Calculated properties

## TlInSSe in P4/mmm, no. 123
PW91 results
electronic density of states near the Fermi level (within about 0.2 eV): 0.527 states/eV per atom
mean Fermi speed: 6.887 10⁵ m/s

## Li2GaVO4 in C2/m, no. 12, lattice parameters set to Li2GaAlO4 values
PBEsol results
electronic density of states near the Fermi level (within about 0.2 eV): 0.347 states/eV per atom
spin polarisation near the Fermi level: 99.93 %
highest spin moment of any atom: 1.437 Bohr magnetons

## Pt2Ni2GeSi3 in Pm, no. 6, [100] axis strained uniaxially by -0.75%
PBE results
electronic density of states near the Fermi level (within about 0.2 eV): 0.265 states/eV per atom
E_strained − E_unstrained: 0.520 meV per atom
applied uniaxial stress (σ > 0 for tension): -1.369 GPa

## Ta2Co in I4/mcm, no. 140
AM05 results
electronic density of states near the Fermi level (within about 0.2 eV): 0.832 states/eV per atom

## Ta2V3CN4 in P3m1, no. 156
PBEsol results
electronic density of states near the Fermi level (within about 0.2 eV): 0.370 states/eV per atom

## TaVS5 in Pm
PBEsol results
electronic density of states near the Fermi level (within about 0.2 eV): 0.642 states/eV per atom
spin polarisation near the Fermi level: 18.60 %
highest spin moment of any atom: 0.208 Bohr magnetons

## CoCu in P6_3/mmc, no. 194
PBEsol results
electronic density of states near the Fermi level (within about 0.2 eV): 0.996 states/eV per atom
mean Fermi speed: 3.264 10⁵ m/s
spin polarisation near the Fermi level: -66.65 %
highest spin moment of any atom: 1.617 Bohr magnetons

## RuCoH3 in Cmcm, no. 63, lattice parameters set to ZrCoH3 values
optB86b-vdW results
electronic density of states near the Fermi level (within about 0.2 eV): 0.691 states/eV per atom
spin polarisation near the Fermi level: -60.52 %
highest spin moment of any atom: 1.618 Bohr magnetons

## W3Pt in Cmmm, no. 65, at p = 4.5 GPa
r2SCAN results
electronic density of states near the Fermi level (within about 0.2 eV): 0.490 states/eV per atom
mean Fermi speed: 6.009 10⁵ m/s

## LaCoPtSi2 in I-4m2, no. 119, lattice parameters set to LaCoCuSi2 values
PBE results
electronic density of states near the Fermi level (within about 0.2 eV): 0.533 states/eV per atom
spin polarisation near the Fermi level: 9.31 %
highest spin moment of any atom: 0.867 Bohr magnetons

## AgCuS2 in P2_1/c, no. 14, biaxial ε∥ = +2.4%, (001) plane
PBE results
electronic density of states near the Fermi level (within about 0.2 eV): 0.398 states/eV per atom
E_strained − E_unstrained: 4.817 meV per atom
half-trace of the in-plane stress tensor (compression negative): 1.636 GPa

## ZrTiGe2Si2 in F222, no. 22
rSCAN results
electronic density of states near the Fermi level (within about 0.2 eV): 0.336 states/eV per atom

## Ba3N in P6_3/mcm, no. 193
PBE results
electronic density of states near the Fermi level (within about 0.2 eV): 0.773 states/eV per atom

## KTiOSe in Pmm2
PBEsol results
electronic density of states near the Fermi level (within about 0.2 eV): 0.528 states/eV per atom
mean Fermi speed: 1.960 10⁵ m/s
spin polarisation near the Fermi level: 95.40 %
highest spin moment of any atom: 0.570 Bohr magnetons

## PdAg in Pm, no. 6
r2SCAN results
electronic density of states near the Fermi level (within about 0.2 eV): 0.469 states/eV per atom

## Zr2N in P4_2/mnm, no. 136
optB88-vdW results
electronic density of states near the Fermi level (within about 0.2 eV): 0.534 states/eV per atom

## S (sulfur) in R-3m, no. 166
PBE results
electronic density of states near the Fermi level (within about 0.2 eV): 0.437 states/eV per atom
mean Fermi speed: 15.02 10⁵ m/s

## ZrSiSe4 in P-4m2, no. 115, at p = 2 GPa
rSCAN results
electronic density of states near the Fermi level (within about 0.2 eV): 0.158 states/eV per atom

## TiAl in P-6m2, -3% biaxial strain in the (0001) plane, other dimensions held
PBEsol results
electronic density of states near the Fermi level (within about 0.2 eV): 1.073 states/eV per atom
mean Fermi speed: 3.249 10⁵ m/s
half-trace of the in-plane stress tensor (compression negative): -8.739 GPa

## rock-salt ZrN in Fm-3m
r2SCAN results
remark: doubtful
electronic density of states near the Fermi level (within about 0.2 eV): 0.309 states/eV per atom

## Au2AgSn in Amm2, +3% uniaxial strain along [001]
PBEsol results
electronic density of states near the Fermi level (within about 0.2 eV): 0.287 states/eV per atom
applied uniaxial stress (σ > 0 for tension): 0.767 GPa

## CdSiAs2 (cadmium silicon arsenide) in P3m1, no. 156
LDA results
electronic density of states near the Fermi level (within about 0.2 eV): 0.378 states/eV per atom
mean Fermi speed: 4.004 10⁵ m/s

## CrMnTe2 in Pnnm, no. 58, biaxial ε∥ = -0.75%, (001) plane
LDA results
electronic density of states near the Fermi level (within about 0.2 eV): 0.846 states/eV per atom
highest spin moment of any atom: 2.825 Bohr magnetons
E_strained − E_unstrained: 0.948 meV per atom
half-trace of the in-plane stress tensor (compression negative): -0.834 GPa

## Sn2HfRuO6 in P4/mmm, no. 123
PBEsol results
electronic density of states near the Fermi level (within about 0.2 eV): 0.386 states/eV per atom
spin polarisation near the Fermi level: 6.87 %
highest spin moment of any atom: 0.709 Bohr magnetons

## Ni2SeTe in P-6m2, no. 187
rSCAN results
electronic density of states near the Fermi level (within about 0.2 eV): 0.576 states/eV per atom
mean Fermi speed: 4.511 10⁵ m/s

## GaSb in I-4m2
RPBE results
electronic density of states near the Fermi level (within about 0.2 eV): 0.425 states/eV per atom
mean Fermi speed: 11.29 10⁵ m/s

## bcc tantalum
r2SCAN results
electronic density of states near the Fermi level (within about 0.2 eV): 1.259 states/eV per atom
mean Fermi speed: 6.199 10⁵ m/s

## TiTaRu2 in P4/mmm, no. 123
PBE results
electronic density of states near the Fermi level (within about 0.2 eV): 0.775 states/eV per atom
mean Fermi speed: 3.440 10⁵ m/s

## LiInOTe in Pmm2, +1.6% biaxial strain in the (001) plane, other dimensions held
LDA results
electronic density of states near the Fermi level (within about 0.2 eV): 0.240 states/eV per atom
mean Fermi speed: 4.385 10⁵ m/s

## WMo in Cmmm, +3% shear strain between [100] and [001]
rev-vdW-DF2 results
electronic density of states near the Fermi level (within about 0.2 eV): 0.543 states/eV per atom
E_strained − E_unstrained: 5.536 meV per atom
σ_shear: 3.760 GPa

## monoclinic niobium ditelluride in C2/m, no. 12, biaxial ε∥ = +1.6%, (001) plane
optB86b-vdW results
electronic density of states near the Fermi level (within about 0.2 eV): 0.436 states/eV per atom

## HfRu2N3 in P-3m1
r2SCAN results
electronic density of states near the Fermi level (within about 0.2 eV): 0.612 states/eV per atom